Calculated properties

We ran r2SCAN on the V_Cd^0 defect (site 2 of 2) in MgCd2Zn3O6 in No. 6 (24-site supercell) and found that its net spin magnetisation per cell is 2 μB and its highest spin magnetic moment among all atomic sites is 0.542 μB.

When the As_Mg defect (6-fold site) in tetragonal dimagnesium titanate (1 out of 8) is calculated with r2SCAN, the net spin magnetisation per cell is 1 μB and the highest spin magnetic moment among all atomic sites is 0.627 μB.

We ran PBEsol on the Se_Cl defect in Ag2ZnCl4 in No. 82 (x_Se = 3.12%) and found that its net spin magnetisation per cell is 1 μB and its highest spin magnetic moment among all atomic sites is 0.294 μB.

We ran r2SCAN+rVV10 on the Cr_Ir defect in Ca4IrO6 in No. 167 (1 out of 4) (remark: doubtful: the moment doesn't fit the electron count, so bands are partly filled on this k-mesh) and found that its net spin magnetisation per cell is 6.613 μB and its highest spin magnetic moment among all atomic sites is 2.373 μB.

We ran PBEsol on the Ta_Zr defect in BaZrO3 (barium zirconium oxide) in No. 140 (1 out of 8) (remark: doubtful) and found that its net spin magnetisation per cell is 0.123 μB and its highest spin magnetic moment among all atomic sites is 0.016 μB.

We ran LDA on the V_Ta^0 defect in HfTaFe4 in No. 216 (24-site supercell) (remark: doubtful) and found that its net spin magnetisation per cell is 24.84 μB.

When the V_H^0 defect (site 2 of 2) in NaAcFeH6 in No. 156 (27-site supercell) is calculated with r2SCAN, the net spin magnetisation per cell is 1 μB.

We ran PBEsol on a neutral O vacancy (next to 3 Mo) in Ni2Mo3O8 in P63mc (26-atom cell) and found that its net spin magnetisation per cell is 8 μB and its highest spin magnetic moment among all atomic sites is 1.493 μB.

When Zn substituting for Ni (site 1 of 5) in NbCrNi14 in P4/mmm (1 in 28) is calculated with r2SCAN (remark: doubtful), the net spin magnetisation per cell is 13.47 μB.

When Ni substituting for Al in beta-Al2TiO5 in Cmcm (25% Ni) is calculated with LDA+U, the net spin magnetisation per cell is 1 μB and the highest spin magnetic moment among all atomic sites is 1.080 μB.

When the V_Mg^0 defect (site 2 of 3) in Mg5MnS6 in No. 12 (36-site supercell) is calculated with LDA, the net spin magnetisation per cell is 13 μB and the highest spin magnetic moment among all atomic sites is 4.668 μB.

When I substituting for Cl (site 1 of 3) in CsCaMnCl6 in C2 (1 in 18) is calculated with SCAN, the net spin magnetisation per cell is 12 μB and the highest spin magnetic moment among all atomic sites is 3.908 μB.

We ran LAK on the V_Ga^0 defect (next to 3 As and 1 P) in Ga3Al3PAs5 in No. 6 (24-site supercell) (remark: doubtful: the moment doesn't fit the electron count, so bands are partly filled on this k-mesh) and found that its net spin magnetisation per cell is 1.138 μB and its highest spin magnetic moment among all atomic sites is 0.315 μB.

We ran r2SCAN on Ti substituting for Cu in chalcostibite CuSbS2 in Pnma (12.5% Ti) (remark: doubtful: the moment doesn't fit the electron count, so bands are partly filled on this k-mesh) and found that its net spin magnetisation per cell is 0.778 μB and its highest spin magnetic moment among all atomic sites is 0.609 μB.

When the Au_Zn defect in ordered Mg0.5Hg0.25Zn0.25S in No. 121 (1 out of 5) is calculated with LDA, the net spin magnetisation per cell is 0.987 μB and the highest spin magnetic moment among all atomic sites is 0.243 μB.

We ran SCAN+rVV10 on a neutral Ar interstitial in Na3PuO4 in Fmmm (32-atom cell) and found that its net spin magnetisation per cell is 12 μB and its highest spin magnetic moment among all atomic sites is 3.238 μB.

When the F_O defect in Fr2NiO2 in No. 139 (1 out of 10) is calculated with r2SCAN+rVV10, the net spin magnetisation per cell is 9 μB and the highest spin magnetic moment among all atomic sites is 1.298 μB.

We ran OFR2 on the Zn_Sn^0 defect in Cu2ZnSnO4 in No. 12 (32-site supercell) (remark: doubtful: a missing or small moment may come from starting with too little spin, or none) and found that its net spin magnetisation per cell is 0.001 μB and its highest spin magnetic moment among all atomic sites is 0.000 μB.

We ran PBEsol on Cl substituting for Se (site 1 of 3) in MgCu2SiSe4 in Pmn21 (1 in 16) and found that its net spin magnetisation per cell is 1 μB and its highest spin magnetic moment among all atomic sites is 0.237 μB.

When the Cu_Sb defect (5-fold site) in stibnite diantimony trisulfide (1 out of 16) is calculated with PBEsol+SOC, the net spin magnetisation per cell is 1.909 μB, the highest spin magnetic moment among all atomic sites is 0.441 μB and the maximum on-site orbital magnetic moment (absolute value) is 0.031 μB.

When V substituting for Mo in 2H-MoTe2 in P63/mmc (1 in 8) is calculated with LDA (remark: doubtful: the moment doesn't fit the electron count, so bands are partly filled on this k-mesh), the net spin magnetisation per cell is 0.653 μB and the highest spin magnetic moment among all atomic sites is 0.395 μB.

When the Ar_i^0 defect in BaOsFeO6 in No. 149 (27-site supercell) is calculated with HSE06 (remark: doubtful: the run may have ended in a false, metastable or unconverged electronic or spin state), the net spin magnetisation per cell is 2 μB and the highest spin magnetic moment among all atomic sites is 1.081 μB.

When In substituting for V in BaVF6 in R-3m (25% In) is calculated with r2SCAN+D3(BJ)-ATM, the net spin magnetisation per cell is 2 μB and the highest spin magnetic moment among all atomic sites is 0.596 μB.

We ran HSE06 on the In_Cd defect (next to 3 S and 1 Te) in Cd2Zn4S3Te3 in No. 156 (1 out of 8) (remark: doubtful) and found that its net spin magnetisation per cell is 0.499 μB and its highest spin magnetic moment among all atomic sites is 0.149 μB.